Calculated properties

## Ir₂Ge₃ in R-3c
r²SCAN results
cell volume per atom: 18.0 A^3/atom

## half-Heusler CdCuSb
r²SCAN results
density: 7.87 g cm⁻³
formation energy with respect to competing phases: 37 meV atom⁻¹
cohesive energy per atom: 2.54 eV/atom
electronic density of states at the Fermi level N(E_F): 0.28 per eV per atom

## Zn₈Cd₃BaTe₁₂ in P1
HSEsol results
computed E_gap with SO coupling: 1.40 eV
density: 5.72 g cm⁻³
formation energy with respect to competing phases: 67 meV atom⁻¹

## LuGaO3 in P63cm
r²SCAN results
r2SCAN electronic dielectric constant: 3.97